First-principles data

* (10-10)-oriented β-Si3N4 with surface concentrations of 4.5 × 10¹⁴ NH2/cm² and 4.5 × 10¹⁴ NH/cm², surface Si atom (bonded to 3 N, and to S of the adsorbate; 1.7 Å below the adsorbate-free surface's top heavy atom) beside the adsorbed product of the step NH2* + H2S → SH* + NH3, surface concentration Γ = 0.76 nm⁻²: r2SCAN+rVV10 (remark: the product may have lower forms) shortest Si–N bond 1.73 Å, d_max(Si–N) 1.74 Å, length of the Si-S bond to the adsorbed species 2.15 Å